Calculated properties

r2SCAN+rVV10 run on ordered Ba₀.₅Ca₀.₅Ni₂Ge (112̄0) surface [P6̄m2, No. 187], 8.1 Å slab (remark: doubtful) finished: electronic density of states near the Fermi level (within about 0.2 eV) = 0.759 states/eV per atom
PBEsol+DMFT run on MnNb₂S₄Se₂ [P3m1, No. 156], niobium-site titanium (TiNb) (site 2 of 2), 1/8 substitution (remark: not the ground state) finished: maximum PM-phase persistent d-shell moment = 2.870 Bohr magnetons, maximum instantaneous local moment of a d shell = 3.180 Bohr magnetons
r²SCAN run on Fe4Ni5 [I4/mmm], (100) surface, 7.5 Å film finished: electronic density of states near the Fermi level (within about 0.2 eV) = 0.884 states/eV per atom, spin polarization near the Fermi level = -66.96 %, maximum local spin moment = 3.236 Bohr magnetons
r2SCAN+D3(BJ) run on ordered Hf₀.₅Zr₀.₅Se₁.₅Te₀.₅ [C2/m, No. 12], free-standing 2D crystal, number of layers: 1 (remark: doubtful: differences from other cells or methods may come from unequal k-meshes, smearings or other settings) finished: energy of cleavage = 0.3 J/m2
GGA-PBEsol run on TiMoCu (1 0 0) surface [P4/nmm, No. 129], 6.2 Å slab finished: work function Φ = 3.9 eV
DFT-LDA run on IrCoGe₂ (1 1 0) surface [P4/mmm, No. 123], 8.2 Å slab finished: magnetic moment per atom = 0.0 μB/atom
rVV10 run on ordered BiSbSe₁.₅Te₁.₅ [C2/m, No. 12], neutral tellurium on the bismuth site (TeBi), 30-atom supercell, elemental reference states finished: formation enthalpy = 1.3 eV
GGA-PBEsol run on LuCuCoP₂ [I4̄m2, No. 119] finished: calculated Eg = 0.0 eV
r2SCAN+rVV10 run on Y₄CNS₂ [P3̄m1, No. 164] finished: electronic density of states near the Fermi level (within about 0.4 eV) = 0.249 states/eV per atom
HSE run on BaScB₂O₆ [R3̄, No. 148], boron-site germanium (GeB), 1/8 substitution finished: electronic density of states near the Fermi level (within about 0.4 eV) = 0.322 states/eV per atom
MACE-MPA-0 (machine-learned potential) run on Pt₅Pd₄ [Immm, No. 71] (remark: without LO-TO splitting) finished: ω_max(Γ) = 188 cm⁻¹
r²SCAN run on RhCo₃N [Pm3̄m, No. 221], neutral nitrogen vacancy (VN), 40 atoms per supercell (remark: doubtful) finished: cell spin magnetic moment = 52.84 Bohr magnetons
GGA-PBEsol run on Ti₂MoCo [Fm3̄m, No. 225], titanium-site hafnium (HfTi), 1/16 substitution finished: electronic density of states near the Fermi level (within about 0.4 eV) = 0.916 states/eV per atom
HSE run on FePd₃ (112̄0) surface [R3̄m, No. 166], 8.2 Å slab (remark: doubtful: the cells may be in different spin or electronic states, so their differences needn't come from the stated change) finished: magnetic moment per atom = 1.0 μB/atom
HSE run on La₂AgF₈ [C2/m, No. 12], lanthanum-site calcium (CaLa), 1/6 substitution finished: substitution energy E_sub = 4.6 eV
r²SCAN run on Ag₄Al₃ [P1, No. 1], neutral silver vacancy (VAg) (site 4 of 4), 28 atoms per supercell finished: mean radial shift ⟨Δr⟩ of the defect's first neighbours (negative if inward) = -0.043 Å, greatest distance moved by any host atom = 0.106 Å
GGA-PBEsol run on BeTlBr₃ [C2/m, No. 12] finished: K0 = 11 GPa
GGA-PBEsol run on YCuAs₂ (1 0 0) surface [I4/mmm, No. 139], 3.9 Å slab finished: work function Φ = 4.3 eV
HSE run on TaRh3 [P63/mmc], (0001) surface, 8.8 Å film finished: calculated Eg = 0.0 eV
BEEF-vdW run on ordered AgBr₀.₇₅I₀.₂₅ [I4̄2m, No. 121], neutral bromine on the iodine site (BrI), 32-atom supercell, elemental reference states finished: formation enthalpy = -0.2 eV
MS-PBEl run on Pt₅NiGeSi₂ [Cm, No. 8] finished: electronic density of states near the Fermi level (within about 0.4 eV) = 0.270 states/eV per atom
r²SCAN run on TiV3 [Fm-3m], neutral Ti vacancy, 32-atom cell finished: mean radial shift ⟨Δr⟩ of the defect's first neighbours (negative if inward) = -0.268 Å, greatest distance moved by any host atom = 0.268 Å
r²SCAN run on Au₈ZnAl₂ [P1̄, No. 2] finished: calculated Eg = 0.0 eV
MS-B86bl run on CdZn₂S₂Te [Imm2, No. 44] finished: calculated largest gap near EF = 0.873 eV, calculated HOMO-LUMO energy gap ΔEHL = 0.873 eV